Computed values

Q: What does HSE06 give for GaPSe₄ (space group I4̄)?
A: The calculated E_gap is 2.24 eV.

Q: What does HSE06 give for InTiTe2 (space group P-3m1)?
A: The calculated E_gap is 0.00 eV.